Calculated properties

4H-SiC(0001), with one H on each top Si atom, etch step (*C)3Si• + XeF2(g) → (*C)3SiF + XeF(g) (the dangling bond taking F from XeF2), 0.98 nm² cell
functional: rev-vdW-DF2//r2SCAN+rVV10
remark: not checked against measurements; on the hexagonally stacked one of this polytype's two terraces
reaction energy from separated reactants to separated products: -3.73 eV
energy change on forming the adsorbed products from the separated reactants: -3.86 eV
E_des of the gaseous product: 0.13 eV

hydroxylated w-ZnO(10-10) (3.0 terminal OH, 3.0 bridging OH and 3.0 H2O per nm²), reaction O-H* + Zr(NMe2)4 → O-Zr(NMe2)3* + HNMe2 (first ligand exchange), slab model with a 1.34 nm² lateral cell
functional: RPBE//r2SCAN+rVV10
remark: not checked against measurements
reaction energy from separated reactants to separated products: -0.39 eV
reaction energy at the most stable site found, from separated reactants to separated products: -0.47 eV
pre-desorption reaction energy, from separated reactants to adsorbed products: 0.80 eV
energy required to desorb the gaseous product: -1.19 eV

SiCl2I* → SiClI* + Cl* on Co/Si-terminated CoSi2(110)
functional: rev-vdW-DF2
remark: not checked against measurements
reaction energy with each species adsorbed separately: 0.13 eV

Ge(110), with one H on each top Ge atom, etch step (*Ge)(*GeH)GeBr2 → the surface without it + GeBr2(g) (GeBr2 leaving; once the site has reacted with 1 HBr), 1.36 nm² cell
functional: rev-vdW-DF2//r2SCAN+rVV10
remark: r2SCAN+rVV10 missed its lab check on desorption
ΔE for the reaction giving separated products: 0.33 eV
E_des of the gaseous product: 0.63 eV

*Rh(CH2CHCH2) + *O → *Rh(CH2CHCH) + *OH on Rh(100)
functional: r2SCAN+rVV10//rev-vdW-DF2
remark: this method puts whole depositions too far uphill
reaction energy with each species adsorbed separately: -0.15 eV

clean platinum (111) surface, reaction Br* + H* → HBr (ligand's removal by adsorbed hydrogen; following HBr → Br* + H*), slab model with a 1.07 nm² lateral cell
functional: r2SCAN+rVV10
remark: not checked against measurements; its electronic state is in doubt
energy change of reaction, final state = separated products: 1.81 eV

the reaction cyclo[CCCH2CH2CCHCH2CH]* → cyclo[CCCH2CH2CCCH2CH]* + H* on Ir(100)
functional: r2SCAN+rVV10//rev-vdW-DF2
remark: not checked against measurements
reaction energy with each species adsorbed separately: -0.67 eV

fluorinated (110) surface of rutile GeO2, with terminal and bridging F at 5.6 and 5.6 nm⁻² respectively, etch step *GeF2 + *O + HF(g) + HF(g) → *GeF2-F + *O-H + HF(g) (HF splitting its H-F bond over GeF2 and O, with a second HF as the proton's relay), one Ge whose initial neighbour distances are O 1.84, O 1.84, O 1.86, O 1.86, F 1.92, F 1.92 Å, in a 1.07 nm² cell
functional: RPBE//r2SCAN+rVV10
remark: not checked against measurements; other bonds change too; sensitive to the slab's thickness; the product isn't quite the equation's
reaction energy from separated reactants to separated products: 2.12 eV
energy change on forming the adsorbed products from the separated reactants: 2.16 eV
E_des of the gaseous product: -0.05 eV